Computed values

With optB88-vdW//rev-vdW-DF2, we obtain for the loss of one H atom from adsorbed CH3NHC to the Co/Si-terminated CoSi2(110) surface, leaving CH2NHC* and H* (remark: not checked against measurements) a ΔE_rxn (species adsorbed separately) of 0.29 eV.
Calculations on a Si vacancy close to the SiO2/strained Si0.75Ge0.25(001) interface (in-plane lattice constant of Si) (distance into Si0.75Ge0.25 from interface 1: 3.5 Å, first coordination shell of 1 Ge and 3 Si) with DFT-HSE06 (remark: one site in one model; this method missed its lab check) yield an isotropic 73Ge hyperfine splitting constant of the atom bearing the most spin density, in the +1 charge state of -115.9 MHz.
With r2SCAN molecular dynamics, we obtain for the recoil ejection of H from the surface of initially bare Si(100), with buckled dimers (p(2×2)), then modified (added HCl: 1.7 per nm²) (kick along the outward normal to the H atom, which has 1 H-Si bond to the surface and lies 0.51 Å below the highest atom, 1.18 nm² cell at 0 K) (remark: this method missed its lab check on differences between elements' cohesive energies; from the kinematics of one elastic head-on hit from behind, so not a sputtering threshold) a min. He ion impact energy for threshold recoil of 5.62 eV, a min. Ne ion impact energy for threshold recoil of 19.9 eV, a min. Ar ion impact energy for threshold recoil of 37.6 eV, a min. Kr ion impact energy for threshold recoil of 76.8 eV, a min. Xe ion impact energy for threshold recoil of 119 eV and an electron beam energy at the knock-on threshold of 1.66 keV.
Calculations on a P_{Te}-In_{Cd} pair in zinc-blende cadmium telluride (in the q = 0 charge state) with DFT-r2SCAN yield a mean Bader charge per atom for 3 Cd atoms lying 3.2 Å from the defect center of 0.61 e, a mean Bader charge per atom for 3 Te atoms lying 3.6 Å from the defect center of -0.61 e, a mean Bader charge per atom for 5 Te atoms lying 4.8 Å from the defect center of -0.60 e, a mean Bader charge per atom for 3 Te atoms lying 5.6 Å from the defect center of -0.60 e and a mean Bader charge per atom for 2 Cd atoms lying 6.0 Å from the defect center of 0.60 e.
With r2SCAN ΔSCF on r2SCAN+rVV10 geometries, we obtain for a C atom (in C9H17N2O3Zr; bonded to 3 H and N; one of 3 alike) of the adsorbed product of the step O-Zr(C5H5)(NMe2)2* + O3 → O-Zr(C5H5)(NMe2)(NMeCH2-OOOH)* (earlier: ZrCp(NMe2)3 binds at O-H and loses NMe2 as HNMe2) on ZrO2(-111) (monoclinic, hydroxylated, bridging OH at 4.5 nm⁻²) (θ = 0.75 nm⁻²) (remark: its lab check passed, but had no case like this; the product may have lower forms) a binding energy E_b of the carbon 1s level with respect to the vacuum level of the surface without adsorbates (calibrated to one measured line) of 289.94 eV.
With LC-ωPBE-D3(BJ)/SMD//B3LYP-D4, we obtain for the aqueous-phase oxidation of GeH(SiH3)(OH)-SiH3 (a cluster representing SiGe) at the Ge-Si bond by the ClO⁻ ion (1 M etchant, +3 explicit H2O, multi-step oxidation) (remark: this method missed its lab check; the change with temperature is unreliable; only the oxidant's O transfer was searched, and its Cl transfer may be much faster; ωB97M-V's barriers for Ge and SiGe are far above those from measured etch rates) a log10 of the per-bond transition state theory rate in s⁻¹ at 80 °C in 1 M etchant of 1.4.
Calculations on an In atom (bonded to 5 O; 3.85 Å from the defect) at an O vacancy (charge 0; the missing O was bonded to 2 In and 1 Zn; nearest metals Zn at 1.6 Å, In at 1.7 Å, In at 1.8 Å, In at 3.3 Å and Zn at 3.6 Å) in amorphous In-Zn-O with In:Zn = 1:2 with DFT-r2SCAN (remark: not checked against measurements; a learned potential made the glass; with the core hole its sign may differ) yield an In 1s XPS binding energy shift (initial-state approximation) referenced to the mean of all In sites in the defect-free film of 0.23 eV and an initial-state In 1s core-level shift (CLS) from the same atom's binding energy in the pristine structure of 0.02 eV.
With binary-encounter-Bethe (BEB) theory on G0W0 levels//ωB97X-D3(BJ), we obtain for gaseous AsH2Cl (name: chloroarsine) (remark: not checked against measurements) an incident electron energy at maximum ionization cross section of 62 eV.
Calculations on adsorbed PH3 on Ge(110):H with every surface Ge site bearing one H (intact molecule, surface coverage 0.74 nm^-2) with r2SCAN+rVV10 yield an adsorption-induced deformation energy of the surface of 0.00 eV, an adsorbate distortion energy of 0.00 eV, an interaction energy between the distorted adsorbate and distorted surface of -0.15 eV, a nonlocal dispersion contribution to the adsorption energy of -0.10 eV, a ΔZPVE upon adsorption of 0.02 eV and an ω_max of the adsorbate (harmonic) of 2401 cm-1.
With HSE06 on r2SCAN geometries, we obtain for W substituting for C at the 90° Shockley partial in C (carbon) [Fd-3m, cubic] (Burgers vector 1/6⟨112⟩, line along ⟨110⟩, glide plane (111), core structure: glide set, with the double-period reconstruction, one defect per 10.1 Å of line) (remark: the same calculation in r2SCAN missed its lab check in Si) an E_b to the dislocation (q = 0, E_b > 0 attractive) of 5.70 eV, an E_b to the dislocation (q = +1, E_b > 0 attractive) of 5.33 eV and an E_b to the dislocation (q = -1, E_b > 0 attractive) of 6.18 eV.
Calculations on the removal of one surface atom as AuI3(g) on initially clean Au(100) after adsorption of 3.0 I atoms per nm² (cell area 1.34 nm²) with rev-vdW-DF2//r2SCAN+rVV10 (remark: not checked against measurements; an upper bound) yield a ΔE_removal at the most favorable site found, with any ligands drawn from the surface of 4.77 eV.
Calculations on the gas-phase reaction MoCp2 + Si(OH)(NH2)3 → MoH(OSi(NH2)3)Cp2 (second reactant: a molecular model of a silanol on nitride; surface modeled: silicon nitride) with transition-state theory with Eckart tunneling on PW6B95-D3(BJ)//ωB97X-D3(BJ) (remark: not checked against measurements; needs a change of spin, so may be far slower; another path, which needs no crossing of spins, may set the rate) yield a log10 k (k in cm³ molecule⁻¹ s⁻¹, 100 °C, singlet path, high-pressure limit) of -20.2, a log10 k (k in cm³ molecule⁻¹ s⁻¹, 200 °C, singlet path, high-pressure limit) of -19.5, a log10 k (k in cm³ molecule⁻¹ s⁻¹, 300 °C, singlet path, high-pressure limit) of -18.9 and a log10 k (k in cm³ molecule⁻¹ s⁻¹, 400 °C, singlet path, high-pressure limit) of -18.5.
Calculations on the (-201) surface of θ (C2/m) Al2O3 (with water at a chemical potential of -1.5 eV from a free molecule's energy at 0 K, lowest termination found) with r2SCAN+rVV10 (remark: this method missed its lab check) yield a surface energy per unit area of 1.20 J/m².
Calculations on antimony-doped 2H-WS2 (P63/mmc) at a doping concentration of 2.3×10²¹ cm⁻³ (6.25% of S sites) (bulk layered structure, periodically repeated neutral impurities, r2SCAN+rVV10 lattice of the pure host, spin-orbit coupling not included) with LAK on r2SCAN+rVV10 geometries (remark: not checked against measurements; its carriers are neither clearly free nor bound) yield a theoretical ΔE_g on doping (host-like band edges) of -0.177 eV.
With r2SCAN+rVV10, we obtain for a parallel-plate capacitor of wurtzite-type Ga0.67Sc0.33N(0001) with both Ta(110) plates grounded (8 cation planes thick, ordered alloy with zigzag chains of the rarer cation, bcc Ta strained to fit the film, single domain, at the interface that the polarization points away from) (remark: not checked against measurements; the electrode is strained by up to 6.4%; an interface reacted) an interfacial N–Ta contact density (N in the film, Ta in the electrode) of 34.1 per nm², a shortest contact distance between film N and electrode Ta atoms of 2.00 Å, an average length of interfacial contacts between N atoms of the film and Ta atoms of the electrode of 2.17 Å, an interfacial Ga–Ta contact density (Ga in the film, Ta in the electrode) of 22.3 per nm², a shortest contact distance between film Ga and electrode Ta atoms of 2.65 Å and an average length of interfacial contacts between Ga atoms of the film and Ta atoms of the electrode of 2.93 Å.
With RPBE ΔSCF on r2SCAN+rVV10 geometries, we obtain for a surface Al atom (bonded to 2 Al, and to O and C of the adsorbate; 1.1 Å above the adsorbate-free surface's top heavy atom) beside the adsorbed product of the step OMe* → O* + CH3* (earlier: OMe is adsorbed alone) on uncovered (111) face of aluminum (θ = 0.91 nm⁻²) (remark: its lab check passed, but had no case like this; the product may have lower forms) an Al 2p3/2 core-level binding energy relative to E_F (calibrated against one experimental peak) of 73.03 eV and an Al 2p3/2 chemical shift referenced to the substrate's own Al 2p3/2 line of 0.39 eV.
With HSE06 on r2SCAN geometries, we obtain for an In atom (neighbours O at 2.11, 2.12, 2.17, 2.19, 2.21 and 2.25 Å; nearest metal In at 3.05 Å; 3.69 Å from the defect) at an O vacancy (charge +2; the missing O was bonded to 2 In and 2 Ga; nearest metals In at 1.8 Å, Ga at 2.1 Å, In at 2.2 Å, Ga at 2.6 Å and Ga at 3.4 Å) in amorphous In-Ga-O with In:Ga = 2:1 (remark: such values missed their lab check, which had only other elements; a learned potential made the glass; includes a lasting rearrangement of the glass) a nuclear quadrupole interaction constant C_Q(¹¹⁵In) of 77 MHz and an electric field gradient asymmetry parameter of 0.86.
Calculations on the band of the O-H stretch of weakly hydrogen-bonded OH bonded to Si (the higher in wavenumber of 2 such; 2 modes per cell) at the reacting site before the step O-H* + RuCp2 → O-Ru(C5H5)* + CpH on (101) surface of α-cristobalite SiO2 with 4.9 Q³ silanols/nm² (simulation cell of 1.6 nm²) with DFT-PBEsol yield a mean bond distance of the stretching bonds of 0.979 Å.
With DFT-HSE06, we obtain for a S_{N}-Ca_{Ga} pair in α-gallium nitride (charge +1, spin 1/2, about Cs symmetry, nucleus: N with 3 Ga at 1.95 to 2.02 Å and 1 Ca at 2.22 Å, with the most spin) a p-projected spin magnetization within the atom's PAW sphere of 0.506 electrons.
With ωB97X-D3(BJ), we obtain for the gas-phase protonolysis of CpTa(CO)4 by HCOOH, giving Ta(HCOO)(CO)4 and CpH an internuclear separation of the reacting Ta–C bond in the first reactant of 2.39 Å, a Ta-C Mayer BO (reacting bond, reactant 1) of 1.89, a Hirshfeld charge of Ta in the first reactant of 0.17 e, a length of the reacting H–O bond in the second reactant of 0.97 Å and a Mayer bond order of the reacting H-O bond in the second reactant of 0.95.
With r2SCAN-D4/SMD//B3LYP-D4, we obtain for Si–O bond cleavage in Si(OH)3-OSi(NH2)3 (silicon oxynitride cluster model) by H2O in aqueous solution (pure water, 3 explicit water molecules added, via the associative pathway) (remark: this method missed its lab check; the change with temperature is unreliable) a base-10 logarithm of the per-bond Eyring rate (s⁻¹) in neat water at 80 °C of 2.5 and a base-10 logarithm of the per-bond Eyring rate (s⁻¹) in neat water at 160 °C of 2.5.
Calculations on Hf diffusion along the [1-210] symmetric tilt boundary with a (10-11) boundary plane in hcp Ru with DFT-PBEsol (remark: the same calculation in r2SCAN missed its lab check) yield a diffusion activation energy along [1-210], including any defect formation of 3.97 eV, a diffusion activation energy along [10-1-2], including any defect formation of 4.84 eV, an activation energy in the easiest direction minus the bulk value of -1.15 eV and an effective boundary activation energy with segregation, Q_gb + E_seg, minus the bulk activation energy (lowest-Q direction) of -1.71 eV.
Calculations on Ir on Si's site in 4H-SiC [P63mc] (4H polytype, charge 0, spin 1/2, on the hexagonal site of Si, about Cs symmetry, nucleus: C with 4 Si at 1.87 to 1.88 Å, 4.79 Å from the atom with the most spin) with PBEsol on HSE06 geometries yield an isotropic ¹³C hyperfine coupling constant of 12.0 MHz, a ¹³C anisotropic hyperfine parameter b (A∥ = a + 2b) of 1.40 MHz and a ∫(ρ↑ − ρ↓) dV over the atom's Voronoi cell of 0.015 electrons.
With one-shot HSE06 on r2SCAN+rVV10 orbitals and geometries, we obtain for an isolated slab with 6 metal-atom layers built from bulk P21/c ZrO2 in the (-111) orientation (both faces carrying 2 H2O each, Y-doped (2 Y for Zr, 1 V_O) per 44 Å² cell, dopants in the middle of the film) (remark: not checked against measurements) an energy of solution of cubic bixbyite Y2O3 with formation of monoclinic ZrO2 of 0.686 eV per Y.